AM05 predicts that AgSi4 (space group Fmmm) has a density of states at the Fermi level of 0.296 states/eV per atom.